Relaxed structures from a DFT study of Al on In's site at the In core of the 30° Shockley partial in InP (F-43m)

They can include metastable forms and reference structures, such as a clean host or a free molecule. Learned potentials proposed many of the starting structures, and made any amorphous part.

The defect in the dipole's cell (AlIn287P288, charge -2), relaxed in r2SCAN:
576
Lattice="22.3452 -20.4671 0.9988 21.172 20.4671 -0.9253 0 0 16.707" pbc="T T T"
P 13.005 9.797 -0.407
In 27.552 7.22 -0.257
P 27.517 9.774 -0.255
In 15.433 10.638 -0.275
In 29.918 10.624 -0.33
P 17.897 6.39 -0.227
P 25.147 6.375 -0.195
In 20.314 7.228 -0.192
P 20.286 9.785 -0.206
In 22.699 10.63 -0.202
P 15.464 13.202 -0.247
P 22.7 13.187 -0.161
In 17.889 14.047 -0.17
In 25.106 14.037 -0.196
In 25.239 3.82 -0.127
P 17.963 16.605 -0.074
P 25.132 16.591 -0.109
In 20.387 17.472 -0.052
In 15.858 0.442 0.036
In 22.945 0.417 0.023
P 13.521 -0.481 0.141
In 27.997 -2.975 0.231
In 13.549 -3.035 0.296
P 30.528 -7.219 0.389
P 32.972 -3.729 0.367
In 11.179 -6.569 0.488
In 32.948 -6.31 0.483
P 11.227 -4.053 0.499
P 8.743 -7.298 0.628
In 6.35 -3.006 0.744
In 35.405 -2.906 0.854
P 6.393 -0.443 0.879
In 4.06 0.471 0.998
P 42.958 -0.436 1.104
In 40.563 0.428 1.171
P 4.402 3.006 1.246
P 35.602 -0.367 1.284
In 6.858 3.834 1.308
P 6.921 6.394 1.419
In 35.885 3.892 1.544
P 9.973 -0.639 1.647
P 35.964 6.44 1.56
In 9.361 7.213 1.616
P 11.891 2.924 1.718
In 31.161 7.25 1.726
P 31.14 9.801 1.744
In 11.795 10.682 1.663
P 33.45 3.202 1.813
In 14.302 3.826 1.845
P 14.244 6.386 1.762
P 28.764 6.39 1.826
P 16.653 9.791 1.824
In 26.313 10.627 1.839
In 28.867 3.834 1.901
P 21.528 6.379 1.903
In 16.668 7.231 1.85
In 23.938 7.225 1.892
P 23.905 9.781 1.883
In 19.073 10.636 1.881
P 19.091 13.195 1.921
P 26.307 13.183 1.878
In 21.506 14.047 1.937
P 31.265 -0.438 1.972
P 19.191 2.977 1.955
P 26.462 2.978 1.966
In 21.604 3.823 1.969
P 21.566 16.605 2.033
In 23.978 17.471 2.005
P 24.184 -0.435 2.109
In 12.245 0.413 2.145
In 19.349 0.428 2.133
In 26.585 0.423 2.071
P 16.951 -0.428 2.184
P 19.523 -17.479 2.3
In 21.931 -16.616 2.251
P 22.004 -14.058 2.336
In 24.421 -13.207 2.341
In 21.996 -6.389 2.339
P 21.932 -3.833 2.262
In 17.103 -2.981 2.299
In 24.346 -2.987 2.269
In 33.494 0.697 2.337
In 17.196 -13.192 2.4
P 17.2 -10.639 2.427
P 24.445 -10.647 2.371
In 19.608 -9.792 2.376
In 26.867 -9.801 2.415
P 19.584 -7.236 2.357
P 26.858 -7.241 2.383
In 14.754 -6.409 2.449
P 14.711 -3.853 2.408
P 29.233 -3.827 2.353
In 31.652 -2.936 2.392
In 29.28 -6.385 2.458
In 9.965 -3.102 2.485
P 31.727 -10.676 2.559
In 12.375 -9.826 2.57
P 12.359 -7.277 2.612
P 34.162 -7.207 2.598
In 7.537 -6.44 2.719
In 36.595 -6.384 2.828
P 7.562 -3.889 2.782
In 7.825 0.429 2.813
P 36.652 -3.821 2.922
In 39.103 -3.003 3.02
P 2.972 -0.436 3.106
P 39.362 -0.453 3.241
In 0.584 0.439 3.164
In 36.972 0.384 3.352
P 8.132 2.931 3.379
P 37.093 2.966 3.573
In 10.592 3.727 3.749
P 10.584 6.315 3.725
In 34.743 7.228 3.667
Al 32.375 3.976 3.81
P 32.34 6.351 3.795
In 13 7.218 3.833
P 13.006 9.794 3.771
In 29.929 10.649 3.832
In 27.557 7.238 3.915
P 27.525 9.793 3.919
In 15.43 10.645 3.901
P 15.454 13.21 3.928
P 15.529 2.973 3.971
P 30.172 3.032 3.954
In 17.955 3.819 4.027
In 25.229 3.825 4.036
P 17.889 6.378 3.951
P 25.153 6.381 3.977
In 20.307 7.224 3.986
P 20.287 9.783 3.97
In 22.701 10.635 3.975
P 22.715 13.195 4.015
In 17.88 14.047 4.011
In 25.125 14.052 3.981
In 30.15 0.434 4.102
P 22.826 2.973 4.063
P 17.943 16.605 4.115
P 25.191 16.613 4.065
In 20.364 17.468 4.129
P 20.586 -0.437 4.207
P 27.76 -0.421 4.195
In 15.66 0.426 4.234
In 22.98 0.421 4.188
P 23.124 -17.47 4.338
In 25.547 -16.61 4.342
In 20.72 -2.989 4.345
In 18.311 -16.623 4.396
P 25.627 -14.052 4.434
In 20.795 -13.205 4.429
P 23.213 -7.235 4.434
In 18.373 -6.4 4.449
P 18.318 -3.845 4.38
P 25.576 -3.831 4.375
In 27.996 -2.97 4.416
P 13.223 -0.437 4.367
P 18.387 -14.061 4.474
In 28.055 -13.205 4.499
P 20.814 -10.644 4.462
P 28.091 -10.641 4.515
In 15.988 -9.817 4.527
In 23.229 -9.794 4.456
P 15.971 -7.263 4.519
In 25.633 -6.389 4.46
P 32.988 -3.716 4.539
In 13.479 -2.986 4.474
P 13.587 -10.689 4.623
In 30.52 -9.788 4.627
P 30.533 -7.212 4.565
In 11.116 -6.362 4.672
In 32.952 -6.301 4.657
P 11.062 -3.772 4.693
P 8.736 -7.265 4.798
In 6.435 -3 4.913
In 35.449 -2.949 5.023
P 6.735 -0.441 5.006
In 4.293 0.43 5.141
In 33.584 0.688 5.126
P 42.877 -0.439 5.294
In 40.488 0.433 5.373
P 4.44 2.986 5.413
P 35.824 -0.445 5.488
In 6.882 3.819 5.463
P 6.932 6.383 5.583
P 33.492 3.181 5.741
In 35.918 3.901 5.66
P 35.976 6.447 5.743
In 9.366 7.212 5.783
In 11.794 10.682 5.837
P 11.843 2.886 5.924
P 14.231 6.364 5.944
In 31.155 7.258 5.876
P 31.136 9.807 5.9
In 14.273 3.796 6.035
In 28.855 3.837 6.007
P 28.759 6.393 5.996
In 16.656 7.221 6.026
P 16.649 9.784 5.996
In 26.311 10.621 6.016
P 19.197 2.977 6.127
P 26.451 2.978 6.118
In 21.608 3.822 6.142
P 21.529 6.378 6.077
In 23.939 7.222 6.065
P 23.904 9.778 6.059
In 19.071 10.63 6.056
P 19.095 13.19 6.092
P 26.3 13.175 6.06
In 21.509 14.047 6.108
P 31.476 -0.362 6.183
P 21.573 16.606 6.196
In 23.984 17.48 6.162
P 16.97 -0.436 6.281
P 24.158 -0.439 6.299
In 19.363 0.427 6.268
In 26.548 0.425 6.267
In 21.914 -16.612 6.431
P 21.93 -3.835 6.447
In 24.342 -2.989 6.449
P 19.503 -17.476 6.477
P 21.998 -14.054 6.513
In 24.414 -13.196 6.519
P 24.446 -10.637 6.546
P 19.583 -7.235 6.542
In 21.995 -6.39 6.519
P 14.711 -3.861 6.534
P 29.264 -3.801 6.527
In 17.102 -2.988 6.454
In 17.205 -13.187 6.574
P 17.202 -10.635 6.612
In 19.61 -9.79 6.555
In 26.87 -9.791 6.594
P 26.868 -7.228 6.559
In 14.758 -6.415 6.604
In 29.293 -6.366 6.633
In 31.686 -2.891 6.567
In 12.096 0.398 6.562
P 31.728 -10.678 6.732
In 12.375 -9.832 6.701
P 12.361 -7.284 6.698
P 34.159 -7.209 6.774
In 7.53 -6.455 6.908
In 9.928 -3.097 6.919
In 36.593 -6.391 7.016
P 7.53 -3.908 7.003
P 36.643 -3.832 7.126
In 39.083 -2.988 7.21
P 3.001 -0.424 7.194
In 7.682 0.449 7.236
In 0.606 0.439 7.28
P 39.306 -0.435 7.464
In 36.914 0.459 7.609
P 8.087 2.969 7.581
P 37.066 3.016 7.748
P 9.931 -0.629 7.75
In 34.761 7.284 7.842
In 10.562 3.747 7.94
In 32.37 3.908 7.916
P 10.574 6.328 7.905
P 13.004 9.797 7.946
P 32.354 6.46 7.961
In 12.996 7.221 8.009
In 29.918 10.624 8.002
P 15.56 2.976 8.144
P 30.005 3.007 8.123
P 17.896 6.39 8.126
In 27.553 7.218 8.095
P 20.285 9.785 8.147
P 27.517 9.773 8.095
In 15.433 10.638 8.078
P 15.464 13.201 8.104
In 30.18 0.46 8.212
P 22.828 2.971 8.239
In 17.972 3.837 8.198
In 25.237 3.82 8.207
P 25.147 6.375 8.155
In 20.314 7.229 8.161
In 22.698 10.63 8.152
P 22.7 13.187 8.193
In 17.889 14.046 8.183
In 25.106 14.037 8.157
P 25.131 16.592 8.244
P 27.787 -0.429 8.342
P 17.963 16.605 8.279
In 20.387 17.472 8.302
P 20.541 -0.429 8.391
In 15.858 0.442 8.388
In 22.945 0.418 8.373
P 23.129 -17.472 8.503
In 25.554 -16.612 8.5
P 25.579 -3.834 8.55
In 20.705 -2.981 8.522
P 13.521 -0.481 8.494
In 18.305 -16.616 8.576
P 25.629 -14.054 8.599
In 20.796 -13.204 8.61
P 20.817 -10.645 8.639
In 23.231 -9.796 8.634
P 23.216 -7.238 8.61
In 18.365 -6.387 8.627
In 25.635 -6.391 8.635
P 18.298 -3.831 8.558
In 13.549 -3.035 8.647
In 27.999 -2.974 8.586
P 18.388 -14.057 8.653
In 28.06 -13.218 8.666
P 28.091 -10.651 8.688
In 15.986 -9.793 8.705
P 15.957 -7.238 8.699
P 30.529 -7.219 8.741
P 32.976 -3.731 8.719
P 13.576 -10.628 8.801
In 30.518 -9.794 8.802
In 11.179 -6.569 8.838
In 32.949 -6.312 8.835
P 11.227 -4.053 8.85
P 8.743 -7.299 8.971
In 6.349 -3.006 9.097
In 35.415 -2.921 9.206
P 6.393 -0.443 9.233
In 4.059 0.471 9.352
P 42.958 -0.436 9.457
In 40.564 0.428 9.524
P 35.619 -0.389 9.639
P 4.4 3.006 9.601
In 6.857 3.834 9.662
P 6.92 6.393 9.772
In 35.918 3.889 9.874
P 35.968 6.44 9.914
P 9.973 -0.639 9.999
P 33.512 3.131 10.023
In 9.36 7.211 9.969
In 11.794 10.679 10.017
P 11.892 2.924 10.072
P 14.244 6.386 10.116
In 31.149 7.285 10.057
P 31.134 9.83 10.085
In 14.304 3.826 10.199
In 28.831 3.829 10.236
P 28.764 6.388 10.179
In 16.668 7.231 10.204
In 23.939 7.224 10.244
P 16.653 9.792 10.177
P 23.907 9.78 10.236
In 19.073 10.635 10.235
In 26.315 10.627 10.191
P 26.308 13.182 10.23
P 31.265 -0.449 10.331
P 19.193 2.979 10.306
P 26.433 2.973 10.307
In 21.606 3.823 10.318
P 21.528 6.379 10.255
P 19.091 13.195 10.275
In 21.506 14.047 10.292
In 26.577 0.419 10.422
P 21.566 16.605 10.387
In 23.977 17.471 10.359
P 16.951 -0.426 10.537
P 24.177 -0.439 10.46
In 12.245 0.413 10.498
In 19.35 0.429 10.485
P 19.511 -17.478 10.647
In 21.922 -16.617 10.602
P 21.93 -3.835 10.615
In 24.343 -2.99 10.621
P 22.001 -14.059 10.689
In 24.419 -13.209 10.694
P 24.443 -10.649 10.724
In 19.61 -9.791 10.729
P 19.585 -7.236 10.71
P 26.856 -7.244 10.736
In 21.996 -6.39 10.691
P 29.232 -3.833 10.707
In 17.104 -2.978 10.651
In 31.653 -2.947 10.745
In 33.507 0.669 10.686
In 17.199 -13.191 10.752
P 17.202 -10.637 10.78
In 26.866 -9.804 10.768
In 14.755 -6.404 10.801
In 29.279 -6.391 10.811
P 14.712 -3.849 10.761
In 9.966 -3.102 10.837
P 31.726 -10.678 10.912
In 12.377 -9.818 10.921
P 12.36 -7.269 10.964
P 34.162 -7.211 10.951
In 7.539 -6.442 11.068
P 7.563 -3.891 11.133
In 36.597 -6.393 11.182
In 7.825 0.428 11.167
P 36.657 -3.833 11.276
In 39.104 -3.005 11.375
P 2.971 -0.436 11.46
In 0.583 0.439 11.518
P 39.368 -0.455 11.595
In 36.978 0.378 11.708
P 8.132 2.931 11.732
P 37.088 2.963 11.928
In 34.774 7.27 12.019
In 10.592 3.726 12.102
P 10.584 6.314 12.079
P 32.347 6.512 12.149
P 13.005 9.793 12.125
In 32.38 3.982 12.161
In 13 7.218 12.186
In 29.928 10.657 12.185
P 15.532 2.974 12.325
P 30.036 2.968 12.312
P 17.89 6.378 12.304
P 25.154 6.381 12.331
In 20.309 7.224 12.339
In 27.558 7.238 12.269
P 20.288 9.783 12.323
P 27.527 9.793 12.272
In 15.43 10.643 12.256
In 22.703 10.634 12.328
P 15.454 13.208 12.285
In 25.127 14.051 12.334
P 22.822 2.972 12.416
In 17.959 3.82 12.381
In 25.223 3.825 12.389
P 22.717 13.194 12.368
In 17.879 14.046 12.366
P 25.192 16.613 12.418
P 27.731 -0.449 12.547
In 22.978 0.421 12.541
In 30.121 0.389 12.457
P 17.942 16.604 12.471
In 20.363 17.468 12.484
P 20.585 -0.435 12.561
In 15.661 0.427 12.588
P 23.117 -17.47 12.691
In 25.542 -16.611 12.695
P 18.32 -3.839 12.733
P 25.564 -3.844 12.729
In 20.721 -2.987 12.698
P 13.224 -0.435 12.721
In 18.307 -16.626 12.751
P 18.386 -14.063 12.827
P 25.625 -14.053 12.787
In 20.794 -13.207 12.783
P 20.812 -10.647 12.815
In 23.227 -9.799 12.809
P 23.208 -7.241 12.787
In 18.38 -6.393 12.802
In 25.628 -6.4 12.813
In 13.48 -2.983 12.828
In 27.983 -2.991 12.77
In 28.053 -13.207 12.853
P 28.089 -10.643 12.868
In 16.003 -9.798 12.88
P 15.978 -7.247 12.873
P 30.532 -7.216 12.919
P 32.989 -3.723 12.894
P 13.603 -10.654 12.977
In 30.518 -9.791 12.98
In 11.116 -6.357 13.026
In 32.952 -6.307 13.011
P 11.062 -3.768 13.046
P 8.735 -7.258 13.152
In 6.438 -3.003 13.266
In 35.454 -2.965 13.377
P 6.736 -0.443 13.359
In 4.293 0.429 13.494
In 33.593 0.664 13.486
P 42.877 -0.439 13.649
In 40.488 0.432 13.729
P 35.837 -0.465 13.84
P 4.439 2.985 13.765
In 6.881 3.818 13.816
P 6.932 6.383 13.936
In 35.945 3.897 14.037
P 35.977 6.446 14.095
In 9.365 7.211 14.137
P 33.557 3.11 14.238
In 11.794 10.681 14.191
P 11.843 2.886 14.278
P 14.231 6.364 14.297
In 31.141 7.296 14.254
P 31.131 9.838 14.267
In 14.274 3.796 14.389
In 28.82 3.834 14.38
P 21.53 6.377 14.432
P 28.758 6.393 14.351
In 16.657 7.22 14.38
In 23.941 7.221 14.42
P 16.65 9.783 14.351
P 23.906 9.777 14.413
In 19.072 10.629 14.409
In 26.313 10.621 14.371
P 19.095 13.189 14.446
P 26.301 13.175 14.415
P 31.469 -0.377 14.53
P 19.2 2.978 14.483
P 26.424 2.973 14.483
In 21.612 3.822 14.501
In 21.51 14.046 14.462
In 23.985 17.479 14.515
P 16.971 -0.434 14.635
In 19.365 0.428 14.623
In 26.539 0.419 14.622
P 21.574 16.605 14.55
P 24.15 -0.443 14.653
P 19.495 -17.475 14.837
In 21.908 -16.614 14.787
P 21.926 -3.837 14.801
In 17.103 -2.986 14.808
In 24.339 -2.993 14.803
P 21.996 -14.055 14.867
In 17.206 -13.188 14.929
In 24.412 -13.198 14.873
P 24.444 -10.64 14.9
In 19.612 -9.791 14.91
In 26.868 -9.794 14.948
P 19.583 -7.236 14.896
P 26.866 -7.233 14.912
In 21.995 -6.392 14.873
P 14.712 -3.857 14.889
P 29.258 -3.81 14.88
In 31.681 -2.901 14.92
In 12.097 0.398 14.916
P 17.204 -10.634 14.965
In 14.76 -6.41 14.959
In 29.29 -6.373 14.987
P 31.727 -10.678 15.087
In 12.377 -9.823 15.057
P 12.361 -7.276 15.053
P 34.159 -7.21 15.129
In 7.533 -6.458 15.266
In 9.929 -3.097 15.274
In 36.592 -6.392 15.374
P 7.532 -3.91 15.358
P 36.64 -3.833 15.489
P 3.002 -0.425 15.548
In 39.081 -2.988 15.565
In 0.606 0.439 15.635
In 7.683 0.448 15.59
P 39.303 -0.435 15.819
P 8.087 2.968 15.933
In 36.912 0.462 15.962
P 9.931 -0.63 16.105
P 37.07 3.017 16.136
In 34.761 7.284 16.194
In 10.562 3.747 16.293
In 32.369 3.908 16.347
P 10.574 6.329 16.258
P 32.354 6.46 16.315
In 12.996 7.222 16.362
P 15.56 2.976 16.498
P 30.002 3.004 16.478
In 30.176 0.457 16.558
P 22.829 2.971 16.602
In 17.972 3.836 16.553
P 20.541 -0.43 16.747
P 27.784 -0.431 16.693
P 23.131 -17.472 16.855
In 18.307 -16.616 16.947
In 25.555 -16.613 16.853
P 18.298 -3.831 16.912
P 25.577 -3.835 16.903
In 20.704 -2.982 16.877
P 18.388 -14.057 17.009
P 25.63 -14.054 16.952
In 20.797 -13.204 16.964
In 28.06 -13.218 17.02
P 28.091 -10.651 17.042
P 20.817 -10.645 16.994
In 23.231 -9.796 16.989
P 23.216 -7.238 16.965
In 18.365 -6.387 16.981
In 25.635 -6.392 16.989
In 15.986 -9.794 17.058
P 15.957 -7.238 17.053
P 13.576 -10.628 17.154
In 30.518 -9.794 17.156
